First-principles data

PBE run on LuCuSn (space group P63mc) finished: E_f = -0.51 eV/atom
LDA run on BaCaTi2O6 (space group Pm) (remark: doubtful: it includes the strain energy of another functional's geometry) finished: E_f = -3.49 eV/atom
LAK run on Cu4 Sb10 Sn1 (space group R3m, no. 160) (remark: doubtful: it includes the strain energy of another functional's geometry) finished: E_f = 0.08 eV/atom
PBE+U run on SrLuNi2O5 (space group Pmma) finished: E_f = -2.34 eV/atom